* MnFe2Si [R-3m, rhombohedral], (11-20) plane strained biaxially by -1%: CHGNet 0.3.0 (machine-learned potential) E(ε) − E(0) 1.583 meV per atom, mean in-plane stress (negative in compression) -2.362 GPa